First-principles data

Crystal	Space group	System	Functional	Result
ScIrAl2	-	(001) slab, thickness ≈ 14 Å, indices referred to the ordered cell, Si substituted for the outermost Al	GGA-PBEsol	mean distance to the nearest neighbour 2.501 Å; height between the outermost atoms 12.70 Å; distance from a replaced site to the nearest atom of the rest of the film 2.323 Å
MoCo2	-	(001) slab, ~8 Å slab cut parallel to {0001} of the hexagonal parent structure, with Al occupying the outermost Co sites	GGA-PBEsol	mean distance to the nearest neighbour 2.488 Å; height between the outermost atoms 7.713 Å; distance from a replaced site to the nearest atom of the rest of the film 2.597 Å
LaScAl2O6	Imm2	(100) surface, 7.9 Å film	GGA-PBEsol	mean distance to the nearest neighbour 1.945 Å; shortest distance between two atoms 1.793 Å
Ba2MgAu6Si(11-20) surface	R-3m, rhombohedral	thickness t = 10.1 Å	r²SCAN	mean distance to the nearest neighbour 2.675 Å; distance between the film's outermost nuclei 9.480 Å; shortest distance between two atoms 2.406 Å